First-principles data

Mg₂RuPt₉ intermetallic (P4/mmm), neutral V_Mg center, 24-atom cell, from the pure elements; HSE06 hybrid DFT (remark: doubtful: it includes the strain energy of another functional's geometry); formation energy: 3.66 eV
MnFeAl intermetallic (P4/nmm), (100) surface plane, 7.0 Å film; DFT (PBEsol); electronic DOS in a window of about ±0.2 eV centered on the Fermi energy: 0.848 states/eV per atom; spin polarization near the Fermi level: 2.03 %; largest local magnetic moment (spin contribution): 3.179 μB
Rb₂PdSSe (Cmc2₁), neutral Se_S center, 30-atom cell; DD-r²SCANH; calculated largest gap near E_F: 2.531 eV; calculated HOMO-LUMO gap: 2.531 eV
MgYSc₄ intermetallic (P4/mmm), (110) surface plane, 9.4 Å film; HSE03; electronic DOS in a window of about ±0.2 eV centered on the Fermi energy: 1.354 states/eV per atom
InGa₃Al₂As₆ (indium gallium aluminum arsenide) (P1), neutral Asᵢ center, 24-atom cell, from the pure elements; r2SCAN meta-GGA; formation energy: 3.37 eV
Ca₂Pd₂Ag intermetallic (Immm), (100) surface plane, 8.9 Å film; HSE06 hybrid DFT (remark: doubtful: it includes the strain energy of another functional's geometry); surface energy σ: 0.87 J m⁻²
MnB (manganese monoboride) (I4₁/amd), vanadium-on-manganese substitution, 1 in 16; r²SCAN+rVV10; electronic DOS in a window of about ±0.4 eV centered on the Fermi energy: 0.379 states/eV per atom; spin polarization near the Fermi level: 10.63 %; total spin moment per cell: 32.25 μB; largest local magnetic moment (spin contribution): 2.370 μB
MgCd₂HgTe₄ (magnesium cadmium mercury telluride) (R3m), (11-20) surface plane, 11.5 Å film; PET-OMat-S (machine-learned potential); surface energy σ: 0.20 J m⁻²
V4AlSe8 (F-43m), neutral Se interstitial, 26-atom cell; DFT (PBEsol); electronic DOS in a window of about ±0.4 eV centered on the Fermi energy: 0.451 states/eV per atom; spin polarization near the Fermi level: -6.11 %; total spin moment per cell: 5.742 μB; largest local magnetic moment (spin contribution): 1.323 μB
YZrZn₂ intermetallic (Fm-3m), (110) surface plane, 4.8 Å film; HSE06 hybrid DFT; calculated energy band gap: 0.00 eV
TaMoS₄ (tantalum molybdenum sulfide) (P1); HSE06+D3(BJ); electronic DOS in a window of about ±0.4 eV centered on the Fermi energy: 0.332 states/eV per atom
RuCuAl₄ intermetallic (I4/mmm); r2SCAN meta-GGA; lattice parameter along the a axis: 6.029 Å; cell length c: 5.413 Å